Q: What does DFT (r2SCAN) give for rock salt zirconium monosulfide?
A: The rigidity modulus is 56 GPa and the Young's modulus (Y) is 148 GPa.

Task: estimate the DFT (r2SCAN) result for Ba2CeSnO6 (space group C2/m).
Answer: average volume per atom 15.7 Å3/atom

Q: What does DFT (r2SCAN) give for GeSi2O6 (space group C2)?
A: The mass per unit volume is 3.21 g cm⁻³, the formation energy ΔEcp relative to the most competing phases is 25 meV atom⁻¹ and the cohesive energy is 5.96 eV/atom.

Q: What does r2SCAN+D4 give for Bi4I (space group C2/m)?
A: The magnetization M is 0.00 Bohr magnetons per atom.

Q: What does DFT (PBE) give for YTiOs (space group P4/nmm)?
A: The average volume per atom is 20.9 Å3/atom.

Task: estimate the r2SCANh result for Ca2TiO4 (space group P2_1/c).
Answer: magnetization M 0.00 Bohr magnetons per atom

Task: estimate the r2SCAN+U result for Mn2O(PO4) (space group C2/c).
Answer: degree of spin polarisation of a current flowing in the best direction 0.0 %, maximum altermagnetic spin splitting 0.00 eV, average AM spin splitting 0.000 eV and energy of the lowest non-altermagnetic order relative to the lowest altermagnetic order -0.2 meV per magnetic atom

Q: What does r2SCAN+rVV10 give for Cs3Cu2O4 (space group Cmcm)?
A: The mass per unit volume is 5.51 g cm⁻³, the formation energy ΔEcp relative to the most competing phases is 1 meV atom⁻¹ and the cohesive energy is 3.67 eV/atom.